Computed values

amorphous SiO2 with 4.1 OH per nm², reaction O-H* + (O)2ZrCl2* → (O)3ZrCl* + HCl (later ligand exchange; following O-H* + ZrCl4 → O-ZrCl3* + HCl and then O-H* + O-ZrCl3* → (O)2ZrCl2* + HCl; the grafted Zr is bonded to two O and one OH of the surface), 1.45 nm² cell / transition-state theory on r²SCAN+rVV10 (remark: this method missed its lab check on barriers; one patch of a glass that a learned potential made; the products lie above the transition state) / log10 of the rate constant in s⁻¹ at 100 °C: 1.4 / log10 of the rate constant in s⁻¹ at 200 °C: 4.0 / log10 of the rate constant in s⁻¹ at 300 °C: 5.6 / log10 of the rate constant in s⁻¹ at 400 °C: 6.8
hexagonal niobium disilicide, (0001) single crystal, transport along [11-20], fully diffuse surface scattering (p = 0) / r²SCAN + a Boltzmann size-effect model (remark: not checked against measurements; its bulk resistivity comes from a calculation that missed its lab check) / resistivity of a 5 nm wide square wire at 295 K: 70.4 μΩ-cm / resistivity of a 10 nm wide square wire at 295 K: 55.3 μΩ-cm / resistivity of a 20 nm wide square wire at 295 K: 47.4 μΩ-cm